At the HSE level, HfPoSe4 [P2/m, #10] shows a calculated E_g (1L) of 1.95 eV.
At the r2SCAN with HSE06 band edges level, a F(O) center in Ruddlesden–Popper Sn2Ba3O7 (site 4e at 0 0 0.31) shows a transition level ε(+/0) measured from the VBM of 3.52 eV and a transition level ε(+/0) measured down from the CBM of 0.02 eV.
At the r2SCAN+rVV10 with HSE06 band edges level, Pr vacancy in CsPrS2 [R-3m] (in the growth that favours it most) (remark: further charges may be stable) shows a formation energy in the -3 charge state with the Fermi level at the valence band maximum of 7.73 eV.
According to r²SCAN, a CoLi2GeS4(011) slab [Pc, #7] (top layer half a layer of Li, then LiS, from the bulk band edges) has an ionization potential of 5.68 eV.
At the DD-RSH-CAM level, an O(i) center in K2TeO3 [P-3, #147] (remark: further charges may be stable) shows a transition level ε(0/-) measured from the VBM of 4.75 eV, a transition level ε(0/-) measured down from the CBM of 2.05 eV, a transition level ε(-/2-) measured from the VBM of 4.85 eV and a transition level ε(-/2-) measured down from the CBM of 1.95 eV.
According to r²SCAN, the (001) surface of CaPtIn2 [Cmcm] (ending in In over CaPt) has a surface energy γ of 1.09 J/m².
According to r2SCAN+rVV10, PbAtF [P4/nmm, #129] has an E_exfol of 16.7 meV/Å², an E_exfol/atom of 50 meV atom⁻¹ and a monolayer IP of 6.19 eV.
According to HSE, a H(i) center in BiSiTe3 [R-3, #148] has a transition level ε(+/-) measured from the VBM of 0.49 eV and a transition level ε(+/-) measured down from the CBM of 0.75 eV.
At the HSE level, a CaZrAs2O8(100) slab [I-4m2, #119] (top layer O, then O and CaZrAs2O4, from the bulk band edges) shows an electron affinity (EA) of 3.31 eV.
At the HSE level, a Va(O) center in ZrGeO4 [I41/a, #88] (remark: further charges may be stable) shows a transition level ε(2+/0) measured from the VBM of 2.94 eV and a transition level ε(2+/0) measured down from the CBM of 2.84 eV.
At the r²SCAN level, the (10-14) surface of ilmenite-type ZnGeO3 [R-3] (ending in O over 2 O) shows an occupied surface-state energy referenced to the valence band top of 0.55 eV, an unoccupied surface-state depth (E_c − E_ss) of 0.12 eV and an isotropic part of the surface stress tensor (positive for tension) of 2.8 N/m.
According to r2SCAN+rVV10, a self-trapped hole in Ag3AsSe4 [Pmn21] (remark: no self-trapped carrier was found) has a polaron stabilization energy of 0.00 eV.